* bare Cu(111) versus amorphous SiO2 with 4.1 OH per nm², initial uptake of RuO4 after the inhibitor trimethoxy(phenyl)silane (100 Pa; a layer with a one-molecule gap in each cell wherever it stays), precursor at 10 Pa: transition-state theory on r2SCAN+rVV10 (no better than guessing on published processes) (remark: this method missed its lab check on sticking probabilities; first steps on ideal surfaces, not a film's selectivity; one patch of a glass that a learned potential made; the limits are for a further step that takes 1 s or no time; the slab has a lower form; this approach missed its lab check on selectivity; uptake on Cu(111) may be too high) lower bound on the uptake rate on Cu(111) relative to that on SiO2 at 150 °C, as log10 11.3, lower bound on the uptake rate on Cu(111) relative to that on SiO2 at 250 °C, as log10 10.0, lower bound on the uptake rate on Cu(111) relative to that on SiO2 at 350 °C, as log10 9.1, upper limit of log10(R_Cu(111)/R_SiO2) for uptake at 150 °C 23.4, upper limit of log10(R_Cu(111)/R_SiO2) for uptake at 250 °C 22.0, upper limit of log10(R_Cu(111)/R_SiO2) for uptake at 350 °C 21.1